the reaction CH3CH2I* → CH2CH2I* + H* on Ru(0001) precovered with 5.9 Cl per nm², 1.02 nm² cell; r2SCAN+rVV10//rev-vdW-DF2 (remark: the same calculation in rev-vdW-DF2 missed its lab check on clean surfaces' barriers; the barrier may be too high, as the path starts above the reactants' lowest state; the clean surface's value is doubtful); energy of the transition state less that on the clean surface, both relative to the gas: 1.30 eV